Relaxed structures from a DFT study of these cases:
- S on Si's site with added H near the interface of SiO2 on Si(001) (model 3)
- S on Si's site near the interface of SiO2 on Si(001) (model 3)

They can include metastable forms and reference structures, such as a clean host or a free molecule. Learned potentials proposed many of the starting structures, and made any amorphous part.

A periodic cell (H7O69SSi132, charge +1), relaxed in r2SCAN:
209
Lattice="10.8886 0 0 0 10.8886 0 0.5359 0.1607 30.0152" pbc="T T T"
O 2.793 8.161 0.131
O 8.308 2.678 0.227
Si 4.374 4.084 0.637
Si 1.639 7.073 0.586
Si 3.909 9.287 0.597
Si 1.254 1.249 0.705
Si 7.423 7.335 0.722
Si 9.106 9.063 0.695
Si 7.227 1.549 0.758
Si 9.431 3.735 0.814
Si 2.784 5.379 1.828
Si 8.299 5.479 1.925
Si 0.055 8.173 1.929
Si 5.55 8.164 1.903
Si 2.803 10.883 1.944
Si 5.65 2.737 2.043
Si 8.267 10.801 2.056
Si 10.91 2.577 2.169
Si 4.189 6.719 3.227
Si 4.201 1.341 3.297
Si 1.461 4.049 3.296
Si 9.684 6.748 3.334
Si 1.423 9.523 3.308
Si 6.965 4.122 3.368
Si 6.811 9.518 3.368
Si 9.599 1.209 3.484
Si 2.811 8.101 4.592
Si 8.241 8.112 4.646
Si 2.822 2.687 4.652
Si 8.259 2.675 4.72
Si 0.122 5.385 4.697
Si 5.516 5.409 4.676
Si 5.495 10.872 4.725
Si 0.107 10.787 4.779
Si 1.468 1.32 6.038
Si 4.173 4.029 6.037
Si 9.645 4.014 6.05
Si 1.477 6.763 6.021
Si 6.878 6.761 6.021
Si 4.131 9.46 6.014
Si 6.882 1.325 6.07
Si 9.592 9.431 6.067
Si 10.992 2.649 7.409
Si 5.513 2.663 7.412
Si 2.818 5.399 7.39
Si 8.232 5.366 7.354
Si 5.506 8.112 7.375
Si 10.969 8.078 7.396
Si 2.788 10.82 7.385
Si 8.241 10.817 7.41
Si 4.162 1.27 8.742
Si 1.468 4.018 8.74
Si 6.887 4.02 8.749
Si 9.582 6.706 8.711
Si 1.423 9.468 8.748
Si 9.619 1.285 8.763
Si 4.159 6.765 8.77
Si 6.861 9.444 8.752
Si 10.933 5.349 10.044
Si 8.229 2.633 10.104
Si 2.838 2.652 10.09
Si 5.54 5.394 10.1
Si 8.223 8.048 10.08
Si 2.777 8.129 10.126
Si 5.478 10.775 10.11
Si 10.962 10.803 10.13
Si 6.863 1.227 11.434
Si 1.492 1.29 11.432
Si 9.626 3.978 11.436
Si 1.356 6.728 11.38
Si 9.553 9.406 11.429
Si 4.192 4.041 11.455
Si 6.873 6.72 11.517
Si 4.155 9.442 11.545
Si 2.728 5.396 12.692
Si 5.54 2.61 12.788
Si 10.994 2.614 12.756
Si 8.294 5.341 12.817
Si 10.856 8.015 12.783
Si 8.139 10.684 12.792
Si 5.511 8.049 12.92
Si 2.832 10.893 12.874
Si 9.57 1.189 13.958
S 6.986 3.896 14.042
Si 1.337 9.454 14.023
Si 1.425 4.041 14.072
Si 3.991 6.726 14.135
Si 4.199 1.405 14.338
Si 9.524 6.724 14.324
Si 6.804 9.433 14.336
Si 8.383 2.568 15.359
Si 2.719 8.237 15.389
Si 10.866 10.738 15.37
Si 3.039 3.112 15.525
Si 11.046 5.4 15.51
Si 8.162 8.081 15.75
Si 5.54 10.921 15.724
Si 4.131 5.174 15.912
O 1.069 0.862 16.066
H 7.233 4.477 16.546
Si 10.063 3.629 16.632
Si 1.728 6.658 16.764
Si 3.992 9.548 16.846
Si 7.28 1.181 16.95
Si 9.4 9.705 16.89
O 2.366 2.763 17.021
Si 0.886 2.063 17.143
Si 6.064 5.213 17.108
O 3.039 5.721 17.063
O 8.371 10.911 17.372
H 3.058 10.418 17.618
Si 7.083 7.194 17.714
H 9.514 4 17.945
O 1.179 7.268 18.161
O 10.035 8.99 18.224
O 7.047 2.119 18.261
O 5.589 4.335 18.422
O 0.459 1.347 18.528
Si 5.362 8.582 18.47
Si 10.785 7.762 19.002
Si 6.71 3.435 19.163
O 9.832 6.457 19.177
O 5.805 9.976 19.23
O 7.984 4.44 19.391
Si 8.288 6.058 19.494
O 4.674 7.616 19.598
Si 11.06 1.376 20.127
O 0.397 8.317 20.425
O 9.467 1.313 20.493
O 6.082 2.943 20.537
O 0.816 2.758 20.613
Si 5.703 10.455 20.784
O 0.846 10.938 20.789
O 4.671 0.786 20.995
O 3.424 3.084 20.966
O 8.02 6.437 21.048
Si 4.643 7.707 21.221
O 7.166 10.96 21.197
Si 4.807 2.362 21.344
O 1.736 5.081 21.38
Si 11.083 9.584 21.414
Si 1.94 3.464 21.525
Si 8.694 0.354 21.572
O 5.164 9.187 21.642
O 9.488 9.831 21.59
O 3.125 7.408 21.668
O 5.593 6.601 21.9
Si 7.076 6.146 22.339
Si 2.394 6.16 22.39
O 7.069 4.576 22.758
O 0.846 9.252 22.846
O 5.203 2.614 22.89
O 8.724 1.036 23.029
O 1.671 2.888 23.006
O 3.517 5.307 23.184
O 1.324 6.733 23.444
O 7.563 7.045 23.585
Si 6.245 3.545 23.714
H 2.115 3.258 23.776
Si 0.654 8.104 23.974
O 9.986 7.797 24.196
Si 8.1 1.2 24.506
O 7.217 2.559 24.541
Si 3.942 5.141 24.723
O 5.395 4.444 24.757
Si 8.603 7.269 24.803
O 7.214 10.769 24.888
O 2.784 4.17 25.322
O 3.999 6.59 25.412
O 1.314 8.589 25.35
O 9.336 1.39 25.527
O 8.796 5.842 25.556
O 5.495 8.792 25.727
O 8.048 8.408 25.816
H 2.772 10.614 25.796
Si 6.916 9.562 25.943
O 0.742 2.67 26.119
Si 2.134 9.461 26.439
Si 4.552 7.687 26.466
Si 10.153 2.218 26.639
Si 2.007 3.55 26.596
O 9.353 3.592 26.983
Si 8.951 5.167 27.018
O 3.28 8.482 27.076
O 3.052 2.596 27.37
O 5.194 4.165 27.443
O 6.914 10.227 27.419
O 1.571 4.786 27.531
O 5.382 6.848 27.59
O 1.111 9.988 27.578
O 5.324 1.45 27.734
O 7.547 5.306 27.796
O 10.117 6.007 27.793
O 10.351 1.198 27.891
Si 4.507 2.811 28.028
Si 5.977 5.432 28.113
Si 6.108 0.241 28.483
Si 0.558 5.494 28.563
Si 10.996 10.759 28.577
O 9.88 9.714 29.139
O 1.371 6.693 29.273
H 7.668 7.258 29.306
O 5.066 10.175 29.282
O 7.165 0.931 29.479
O 4.371 3.08 29.621
O 10.954 4.385 29.626
H 2.301 2.328 29.704
O 5.753 5.322 29.724
O 0.879 0.298 29.931

A periodic cell (H7O69SSi132, charge +1), relaxed in r2SCAN:
209
Lattice="10.8886 0 0 0 10.8886 0 0.5359 0.1607 30.0152" pbc="T T T"
O 2.858 8.161 0.132
O 8.369 2.681 0.216
Si 4.429 4.081 0.62
Si 1.698 7.075 0.576
Si 3.968 9.285 0.612
Si 1.33 1.235 0.695
Si 7.293 1.545 0.737
Si 7.494 7.338 0.729
Si 9.174 9.063 0.708
Si 9.491 3.743 0.798
Si 2.853 5.383 1.818
Si 8.374 5.483 1.928
Si 0.132 8.18 1.932
Si 5.624 8.17 1.904
Si 5.724 2.742 2.022
Si 2.876 10.886 1.955
Si 0.099 2.586 2.142
Si 8.342 10.813 2.052
Si 4.269 6.722 3.22
Si 4.288 1.348 3.289
Si 1.54 4.053 3.284
Si 9.767 6.752 3.332
Si 1.502 9.526 3.316
Si 7.041 4.122 3.358
Si 6.892 9.527 3.363
Si 9.686 1.222 3.471
Si 2.918 2.704 4.638
Si 2.906 8.109 4.593
Si 8.333 8.128 4.638
Si 8.352 2.69 4.712
Si 0.215 5.396 4.691
Si 5.607 5.42 4.668
Si 5.589 10.887 4.719
Si 0.197 10.809 4.777
Si 1.575 1.342 6.027
Si 4.269 4.045 6.031
Si 9.744 4.029 6.044
Si 1.576 6.768 6.02
Si 6.98 6.772 6.01
Si 4.235 9.471 6.009
Si 6.981 1.338 6.061
Si 9.688 9.446 6.06
Si 8.349 5.397 7.349
Si 0.22 2.678 7.4
Si 5.626 2.688 7.401
Si 2.92 5.409 7.395
Si 0.19 8.1 7.386
Si 5.619 8.125 7.367
Si 2.902 10.847 7.371
Si 8.348 10.84 7.403
Si 4.28 1.295 8.73
Si 9.748 1.305 8.742
Si 7.012 4.044 8.733
Si 9.711 6.727 8.717
Si 1.537 9.498 8.727
Si 6.983 9.455 8.743
Si 1.575 4.034 8.764
Si 4.268 6.782 8.758
Si 2.947 2.648 10.101
Si 8.393 2.681 10.074
Si 0.185 5.401 10.082
Si 5.655 5.404 10.078
Si 8.369 8.083 10.081
Si 2.894 8.169 10.098
Si 0.193 10.827 10.12
Si 5.61 10.804 10.084
Si 7.054 1.246 11.363
Si 4.297 4.062 11.436
Si 1.498 6.812 11.414
Si 1.598 1.283 11.46
Si 9.774 4.005 11.464
Si 6.984 6.757 11.469
Si 9.704 9.44 11.451
Si 4.263 9.49 11.508
Si 5.657 2.559 12.664
Si 2.905 5.487 12.697
Si 0.286 2.663 12.803
Si 8.427 5.422 12.781
Si 5.627 8.107 12.838
Si 8.318 10.76 12.783
Si 11.02 8.099 12.857
Si 2.919 10.852 12.908
S 7.075 3.883 13.947
Si 9.768 1.219 14.016
Si 1.654 4.109 14.077
Si 4.333 6.649 14.133
Si 4.356 1.38 14.235
Si 6.938 9.47 14.228
Si 9.649 6.768 14.327
Si 1.553 9.401 14.251
Si 3.602 3.367 15.212
Si 8.461 2.572 15.371
Si 5.438 4.911 15.393
Si 11.146 5.379 15.484
Si 2.968 7.998 15.55
Si 11.086 10.848 15.552
Si 5.608 10.859 15.615
Si 8.267 8.185 15.682
O 1.168 1.103 16.277
Si 10.035 3.731 16.675
Si 7.217 1.19 16.847
Si 1.744 6.503 16.913
Si 4.053 9.597 16.867
Si 9.434 9.815 16.927
H 5.892 6.524 17.014
O 8.35 0.107 17.354
Si 0.745 2.165 17.446
H 3.025 10.537 17.396
Si 3.28 3.835 17.464
O 2.772 5.391 17.539
Si 6.978 7.412 17.542
H 9.383 4.208 17.904
O 6.718 2.136 18.066
O 2.083 2.878 18.051
O 0.982 7.267 18.129
O 4.666 3.792 18.301
O 9.881 9.006 18.282
Si 5.414 8.77 18.547
O 10.891 1.29 18.584
Si 6.134 3.413 18.89
O 7.254 4.603 18.903
O 9.539 6.394 18.977
Si 10.549 7.675 18.965
Si 7.933 6.077 19.227
O 5.865 10.075 19.425
O 4.765 7.672 19.591
Si 10.777 1.267 20.201
O 5.839 2.969 20.404
O 10.992 8.125 20.449
O 9.207 1.22 20.626
O 0.612 2.602 20.716
O 0.585 10.782 20.719
O 7.798 6.307 20.831
O 3.227 3.041 21.015
Si 5.559 10.468 20.973
O 4.503 0.786 21.063
Si 4.557 7.678 21.206
Si 4.652 2.373 21.334
O 1.533 4.977 21.444
Si 10.855 9.438 21.392
O 3.029 7.246 21.494
Si 1.738 3.357 21.592
O 6.95 10.956 21.611
O 4.917 9.178 21.717
O 9.269 9.7 21.652
Si 8.534 0.255 21.755
O 5.52 6.633 21.963
Si 7.019 6.101 22.24
Si 2.308 6.074 22.349
O 7.017 4.539 22.681
O 5.141 2.63 22.85
O 0.741 9.184 22.775
O 1.521 2.806 23.089
O 3.46 5.248 23.132
O 8.811 0.923 23.188
O 7.669 6.976 23.431
O 1.337 6.722 23.454
Si 6.209 3.53 23.668
H 2.002 3.198 23.826
Si 0.651 8.091 23.962
O 10.007 7.764 24.266
O 7.187 2.544 24.489
Si 8.073 1.19 24.593
O 5.374 4.445 24.71
Si 3.911 5.121 24.671
Si 8.587 7.217 24.742
O 7.15 10.783 24.953
O 2.772 4.143 25.298
O 1.358 8.662 25.277
O 3.97 6.572 25.359
O 8.764 5.803 25.529
O 9.259 1.41 25.663
O 7.963 8.349 25.723
O 5.434 8.792 25.726
H 2.864 10.616 25.842
Si 6.871 9.524 25.945
O 0.749 2.66 26.164
Si 4.514 7.651 26.439
Si 2.16 9.47 26.425
Si 2.033 3.538 26.602
Si 10.158 2.234 26.711
O 9.382 3.622 27.039
Si 8.98 5.194 27.013
O 3.239 8.423 27.072
O 3.107 2.598 27.355
O 5.282 4.131 27.421
O 6.928 10.144 27.443
O 1.626 4.791 27.527
O 5.367 6.814 27.545
O 1.116 10.007 27.54
O 5.379 1.426 27.721
O 10.176 6.043 27.737
O 7.591 5.365 27.811
O 10.389 1.224 27.965
Si 4.568 2.793 28.01
Si 6.011 5.429 28.091
Si 6.159 0.219 28.483
Si 0.601 5.519 28.537
Si 11.044 10.761 28.591
O 9.936 9.709 29.15
O 1.418 6.708 29.264
H 7.742 7.263 29.313
O 5.104 10.192 29.302
O 7.234 0.919 29.456
O 4.433 3.073 29.604
O 10.979 4.414 29.595
H 2.373 2.295 29.675
O 5.781 5.332 29.702
O 0.969 0.261 29.934

A periodic cell (H7O69SSi132, charge -1), relaxed in r2SCAN:
209
Lattice="10.8886 0 0 0 10.8886 0 0.5359 0.1607 30.0152" pbc="T T T"
O 2.814 8.179 0.137
O 8.325 2.691 0.228
Si 4.403 4.107 0.638
Si 1.659 7.091 0.604
Si 3.93 9.304 0.619
Si 1.29 1.274 0.71
Si 9.14 9.091 0.737
Si 7.249 1.556 0.766
Si 9.442 3.759 0.817
Si 7.456 7.369 0.753
Si 2.82 5.402 1.848
Si 8.334 5.508 1.945
Si 5.58 8.198 1.929
Si 2.833 0.021 1.963
Si 0.093 8.198 1.961
Si 5.684 2.765 2.051
Si 8.299 10.834 2.088
Si 0.048 2.605 2.166
Si 4.235 1.371 3.318
Si 1.494 4.07 3.317
Si 4.229 6.752 3.256
Si 1.462 9.553 3.34
Si 7.004 4.155 3.385
Si 9.72 6.773 3.365
Si 6.843 9.549 3.401
Si 9.637 1.251 3.509
Si 2.857 8.138 4.631
Si 2.865 2.72 4.683
Si 0.167 5.415 4.73
Si 5.573 5.453 4.705
Si 8.283 8.146 4.68
Si 5.536 0.025 4.756
Si 8.307 2.726 4.751
Si 0.151 10.831 4.807
Si 1.514 1.355 6.082
Si 6.922 1.383 6.09
Si 4.227 4.077 6.054
Si 9.699 4.051 6.102
Si 1.527 6.793 6.059
Si 6.939 6.798 6.075
Si 4.181 9.5 6.059
Si 9.634 9.475 6.096
Si 5.572 2.733 7.44
Si 2.884 5.432 7.426
Si 8.304 5.412 7.424
Si 11.016 8.119 7.425
Si 5.562 8.158 7.424
Si 2.844 10.867 7.439
Si 8.287 10.885 7.424
Si 0.169 2.694 7.47
Si 9.655 1.337 8.807
Si 4.211 1.362 8.775
Si 1.556 4.058 8.806
Si 6.945 4.067 8.812
Si 4.23 6.784 8.818
Si 9.672 6.753 8.785
Si 1.473 9.496 8.787
Si 6.916 9.53 8.774
Si 11.042 5.379 10.127
Si 8.259 8.114 10.085
Si 5.538 10.891 10.124
Si 2.924 2.714 10.201
Si 8.31 2.711 10.178
Si 5.617 5.442 10.185
Si 2.834 8.145 10.159
Si 11.006 10.843 10.156
Si 9.623 9.418 11.449
Si 1.507 1.328 11.483
Si 6.917 1.316 11.498
Si 9.642 4.128 11.519
Si 1.5 6.726 11.505
Si 7.006 6.769 11.544
Si 4.175 9.554 11.503
Si 4.33 4.067 11.607
Si 11.036 2.711 12.779
Si 10.901 7.993 12.819
Si 5.569 8.189 12.787
Si 8.207 10.736 12.77
Si 8.163 5.273 12.927
Si 2.92 5.434 12.905
Si 2.762 10.835 12.923
Si 5.542 2.526 12.984
Si 9.619 1.239 13.946
Si 1.324 9.385 14.106
Si 1.527 4.032 14.178
Si 9.553 6.674 14.232
Si 4.177 6.989 14.216
Si 6.852 9.478 14.263
Si 4.093 1.264 14.363
S 6.471 3.207 14.849
H 6.796 5.681 14.895
Si 10.821 10.728 15.363
Si 8.361 2.386 15.475
Si 11.043 5.365 15.525
Si 2.689 8.19 15.547
Si 8.243 8.128 15.613
Si 3.013 2.949 15.683
Si 5.533 10.839 15.694
Si 5.665 6.08 15.773
O 1.015 0.827 16.106
Si 9.993 3.614 16.648
Si 4.248 4.591 16.776
Si 1.752 6.479 16.876
Si 3.928 9.611 16.912
Si 9.377 9.676 16.881
Si 7.271 0.997 16.985
Si 0.748 2.018 17.171
O 2.255 2.641 17.17
O 3.01 5.541 17.352
Si 6.876 7.306 17.373
H 3.059 10.605 17.606
O 8.288 10.72 17.562
H 9.553 3.974 18.009
O 5.003 3.915 18.058
O 6.815 1.966 18.233
O 10.08 8.909 18.152
O 1.08 7.043 18.256
O 11.13 1.298 18.535
Si 5.33 8.639 18.462
Si 6.298 3.373 18.841
O 7.493 4.48 18.898
Si 10.619 7.596 18.934
O 9.52 6.396 18.955
Si 7.927 6.043 19.128
O 5.86 9.954 19.313
O 4.765 7.587 19.613
Si 10.866 1.268 20.117
O 5.809 3.107 20.352
O 11.002 8.1 20.431
O 9.28 1.219 20.511
O 0.631 2.612 20.706
O 7.679 6.341 20.727
O 0.628 10.774 20.686
Si 5.575 10.47 20.816
O 4.557 0.828 20.883
O 3.221 3.051 20.999
Si 4.668 2.402 21.239
Si 4.555 7.712 21.212
Si 10.866 9.434 21.333
O 1.532 5.002 21.438
O 6.976 10.977 21.429
O 3.026 7.296 21.539
Si 8.554 0.273 21.62
Si 1.743 3.381 21.574
O 4.904 9.241 21.646
O 9.28 9.712 21.572
O 5.512 6.723 22.06
Si 7.012 6.139 22.185
Si 2.298 6.101 22.347
O 6.993 4.579 22.646
O 0.711 9.19 22.746
O 5.162 2.608 22.771
O 8.77 0.932 23.077
O 1.52 2.842 23.081
O 3.44 5.259 23.131
O 7.771 6.98 23.35
O 1.316 6.734 23.458
Si 6.197 3.532 23.601
H 1.995 3.251 23.812
Si 0.658 8.123 23.951
O 7.19 2.556 24.421
O 10.033 7.81 24.354
Si 8.076 1.201 24.501
O 5.35 4.405 24.675
Si 3.91 5.126 24.66
Si 8.592 7.233 24.718
O 7.161 10.799 24.917
O 1.421 8.731 25.22
O 2.757 4.182 25.314
O 4.006 6.578 25.347
O 9.286 1.436 25.548
O 8.734 5.819 25.515
O 7.912 8.352 25.681
O 5.403 8.835 25.73
Si 6.854 9.555 25.921
H 2.886 10.656 25.945
O 0.743 2.682 26.161
Si 4.513 7.665 26.436
Si 2.16 9.484 26.442
Si 2.024 3.558 26.612
Si 10.139 2.236 26.655
O 9.347 3.617 26.99
Si 8.96 5.195 26.993
O 3.22 8.406 27.073
O 3.1 2.61 27.351
O 5.268 4.151 27.418
O 6.916 10.181 27.419
O 5.375 6.834 27.539
O 1.067 9.974 27.532
O 1.618 4.793 27.561
O 5.364 1.443 27.731
O 10.168 6.033 27.707
O 7.581 5.366 27.809
O 10.336 1.2 27.89
Si 4.556 2.813 28.018
Si 6.001 5.443 28.098
Si 6.138 0.226 28.489
Si 0.572 5.52 28.554
Si 11.009 10.77 28.575
O 9.906 9.738 29.172
O 1.373 6.713 29.289
H 7.706 7.3 29.333
O 5.08 10.182 29.287
O 7.202 0.919 29.478
O 4.417 3.102 29.605
O 10.918 4.415 29.59
H 2.35 2.369 29.728
O 5.759 5.349 29.703
O 0.956 0.327 29.878

A periodic cell (H7O69SSi132, charge +1), relaxed in HSE06:
209
Lattice="10.8886 0 0 0 10.8886 0 0.5359 0.1607 30.0152" pbc="T T T"
O 2.841 8.15 0.177
O 8.341 2.675 0.269
Si 4.415 4.102 0.64
Si 1.683 7.065 0.62
Si 3.953 9.276 0.641
Si 1.306 1.232 0.723
Si 9.158 9.07 0.744
Si 7.263 1.538 0.778
Si 9.463 3.737 0.84
Si 7.481 7.337 0.782
Si 2.843 5.384 1.867
Si 5.602 8.165 1.945
Si 5.687 2.739 2.049
Si 8.349 5.475 1.975
Si 0.106 8.169 1.966
Si 2.842 10.869 1.983
Si 8.312 10.807 2.092
Si 0.075 2.576 2.176
Si 4.25 1.34 3.319
Si 1.517 4.041 3.321
Si 4.251 6.72 3.267
Si 7.01 4.109 3.393
Si 9.742 6.744 3.372
Si 1.475 9.511 3.35
Si 6.865 9.518 3.403
Si 9.658 1.214 3.506
Si 2.873 8.098 4.631
Si 2.88 2.685 4.681
Si 8.319 2.676 4.745
Si 0.187 5.381 4.726
Si 5.585 5.409 4.707
Si 8.301 8.113 4.675
Si 0.163 10.79 4.806
Si 5.551 10.878 4.75
Si 4.197 9.462 6.044
Si 1.529 1.315 6.069
Si 6.944 1.325 6.092
Si 4.237 4.036 6.057
Si 9.712 4.011 6.077
Si 1.544 6.755 6.055
Si 6.958 6.754 6.056
Si 9.654 9.431 6.093
Si 0.171 2.65 7.441
Si 5.589 2.682 7.423
Si 2.887 5.393 7.423
Si 8.328 5.373 7.396
Si 0.152 8.082 7.417
Si 5.575 8.103 7.394
Si 2.855 10.821 7.416
Si 8.306 10.819 7.431
Si 4.233 1.299 8.743
Si 9.682 1.285 8.787
Si 1.551 4.006 8.78
Si 6.968 4.03 8.77
Si 9.702 6.699 8.764
Si 4.226 6.764 8.796
Si 6.938 9.429 8.761
Si 1.491 9.461 8.776
Si 2.918 2.647 10.14
Si 8.314 2.656 10.128
Si 0.193 5.359 10.121
Si 5.608 5.389 10.118
Si 8.311 8.038 10.092
Si 5.551 10.794 10.068
Si 11.032 10.806 10.148
Si 2.844 8.121 10.159
Si 6.924 1.227 11.398
Si 9.646 9.389 11.439
Si 1.552 1.282 11.471
Si 4.279 4.043 11.505
Si 9.732 3.995 11.466
Si 1.53 6.7 11.519
Si 6.938 6.725 11.513
Si 4.202 9.515 11.499
Si 8.231 10.722 12.735
Si 5.583 2.55 12.783
Si 11.114 2.648 12.806
Si 8.364 5.344 12.818
Si 10.94 7.996 12.818
Si 5.587 8.163 12.805
Si 2.961 5.402 12.904
Si 2.861 10.864 12.923
Si 9.684 1.164 13.926
S 7.139 3.749 13.93
Si 1.424 9.366 14.124
Si 1.554 4.041 14.194
Si 4.288 6.887 14.237
Si 6.872 9.495 14.228
Si 9.572 6.729 14.339
Si 4.197 1.408 14.366
Si 8.434 2.503 15.297
Si 10.896 10.692 15.374
Si 11.07 5.379 15.539
Si 2.8 8.136 15.535
H 6.714 5.242 15.6
Si 5.54 10.867 15.637
Si 3.041 3.031 15.743
Si 8.199 8.184 15.655
Si 5.597 6.105 16.019
O 1.022 0.868 16.088
Si 10.012 3.632 16.632
Si 7.2 1.178 16.82
Si 1.701 6.56 16.904
Si 3.948 9.651 16.887
Si 9.354 9.777 16.867
Si 4.114 4.694 16.997
Si 0.758 2.022 17.191
O 2.267 2.636 17.185
O 8.326 0.096 17.324
O 2.81 5.54 17.533
Si 6.88 7.402 17.462
H 3.009 10.638 17.479
H 9.413 4.003 17.925
O 6.764 2.147 18.043
O 0.964 7.306 18.135
O 4.901 4.002 18.234
O 9.871 9.042 18.23
O 11.118 1.312 18.535
Si 5.328 8.751 18.504
Si 6.271 3.447 18.876
O 7.45 4.569 18.9
O 9.513 6.469 18.942
Si 10.534 7.738 18.945
Si 7.935 6.104 19.194
O 5.839 10.065 19.331
O 4.752 7.679 19.608
Si 10.898 1.321 20.14
O 5.892 3.021 20.367
O 10.986 8.198 20.419
O 9.32 1.293 20.549
O 0.706 2.673 20.642
O 0.663 10.835 20.708
O 7.745 6.36 20.786
Si 5.595 10.52 20.87
O 4.546 0.843 20.969
O 3.287 3.114 20.983
Si 4.578 7.747 21.226
Si 4.699 2.42 21.28
O 7.011 0.143 21.418
O 1.579 5.046 21.429
Si 10.889 9.508 21.369
O 3.055 7.333 21.547
Si 1.8 3.429 21.554
O 9.311 9.796 21.608
Si 8.579 0.349 21.657
O 4.97 9.258 21.672
O 5.54 6.726 22.012
Si 7.033 6.158 22.234
Si 2.325 6.14 22.36
O 7.003 4.601 22.683
O 5.183 2.647 22.799
O 0.741 9.226 22.761
O 1.558 2.852 23.036
O 8.757 1.005 23.109
O 3.458 5.302 23.151
O 1.328 6.772 23.447
O 7.75 7.005 23.404
Si 6.206 3.563 23.649
H 1.988 3.251 23.797
Si 0.668 8.15 23.961
O 10.038 7.83 24.323
Si 8.068 1.23 24.545
O 7.182 2.583 24.477
O 5.345 4.434 24.704
Si 3.901 5.144 24.686
Si 8.613 7.261 24.75
O 7.161 10.818 24.937
O 1.414 8.737 25.244
O 2.745 4.189 25.312
O 3.993 6.588 25.381
O 8.775 5.854 25.549
O 9.278 1.446 25.587
O 7.952 8.391 25.705
O 5.433 8.819 25.743
Si 6.867 9.568 25.937
H 2.876 10.676 25.938
O 0.748 2.671 26.168
Si 4.523 7.672 26.458
Si 2.167 9.499 26.452
Si 2.022 3.557 26.612
Si 10.148 2.241 26.679
O 9.372 3.631 27.013
Si 8.977 5.206 27.018
O 3.24 8.437 27.081
O 3.106 2.623 27.354
O 5.287 4.141 27.442
O 6.908 10.19 27.435
O 1.602 4.779 27.566
O 5.37 6.827 27.563
O 1.084 9.98 27.555
O 5.35 1.437 27.779
O 7.587 5.372 27.815
O 10.169 6.033 27.767
O 10.351 1.199 27.913
Si 4.554 2.817 28.034
Si 6.01 5.44 28.109
Si 6.141 0.224 28.513
Si 0.582 5.505 28.577
Si 11.014 10.763 28.587
O 9.918 9.721 29.189
O 1.406 6.679 29.316
O 5.109 10.172 29.334
H 7.732 7.249 29.368
O 7.213 0.913 29.496
O 4.394 3.117 29.618
O 10.943 4.411 29.634
H 2.396 2.307 29.743
O 5.777 5.34 29.719
O 0.941 0.305 29.912
